Computed values

When Ga4PdSr [Cmcm, No. 63] is calculated with GGA-PBEsol, the speed of sound (shear waves, polycrystal) is 2.278 km s⁻¹ and the θD from elastic constants is 282.6 K.
We ran MACE-MPA-0 (machine-learned potential) on Ta4V2Ti3HfC10 [Pm, No. 6] and found that its speed of sound (shear waves, polycrystal) is 4.543 km s⁻¹ and its θD from elastic constants is 681.9 K.
When Ca4H6BrCl [C2/m] is calculated with r2SCAN meta-GGA, the speed of sound (shear waves, polycrystal) is 3.318 km s⁻¹ and the θD from elastic constants is 448.6 K.
We ran HSE06 hybrid DFT on Ru2NiCuLa2Ge4 [C222, No. 21] and found that its speed of sound (shear waves, polycrystal) is 2.605 km s⁻¹ and its θD from elastic constants is 329.4 K.
When Ni5CoFe6Mn3 [Cm, No. 8] is calculated with PET-OMat-S (machine-learned potential), the speed of sound (shear waves, polycrystal) is 3.263 km s⁻¹ and the θD from elastic constants is 481.9 K.
When PtNiTl4Br8 [I4/mmm, No. 139] is calculated with SevenNet-l3i5 (machine-learned potential), the speed of sound (shear waves, polycrystal) is 1.024 km s⁻¹ and the θD from elastic constants is 102.5 K.
We ran GGA-PBEsol on Au3AgY6La2 [I4mm, No. 107] and found that its speed of sound (shear waves, polycrystal) is 1.854 km s⁻¹ and its θD from elastic constants is 207.6 K.
We ran MACE-MPA-0 (machine-learned potential) on Rb8Pt2AsP3 [Cm] and found that its speed of sound (shear waves, polycrystal) is 1.111 km s⁻¹ and its θD from elastic constants is 109.3 K.